With HISS, we obtain for orthorhombic TaRb₃Se₂Po₂ (Fmm2, no. 42) a calculated band gap of 2.35 eV.
With SCAN+rVV10, we obtain for zinc-blende CdSe (F-43m) (-1.2% biaxial strain in the (110) plane) a calculated band gap of 0.89 eV. As measured, unstrained CdSe (zincblende, F-43m) has a band gap of 1.7 eV (300 K).
With HISS, we obtain for rhombohedral Zn₃MgS₂Se₂ (R-3m, no. 166) a calculated band gap of 0.77 eV.
Calculations on monoclinic PbSrBa₂Se₄ (P2/m, no. 10) (+2.25% biaxial strain in the (001) plane, other dimensions held) with GW (G₀W₀@HSE06) yield a calculated band gap of 3.24 eV.